Calculated properties

## fluorinated (-111) facet of m-HfO2 carrying 18.3 F per square nanometre, reaction Hf(OH)2* + 2 F* → Hf vacancy + HfF2(OH)2(g) at a top Hf atom (originally bonded to 6 F; already out on the surface, 6.3 Å from its lattice site), rebuilt surface, 1.31 nm² simulation cell
r²SCAN+rVV10 results
remark: not checked against measurements; the surface has many rebuilt forms, and lower ones may exist; the surface is metastable, as it has a lower form
desorption energy of the etch product: 3.18 eV

## SrF2(111), reaction Sr(CF3COO)* + F* → Sr vacancy + SrF(CF3COO)(g) at a top Sr atom (originally bonded to 7 F), 1.29 nm² cell
RPBE//r²SCAN+rVV10 results
remark: not checked against measurements
desorption energy of the etch product: 4.27 eV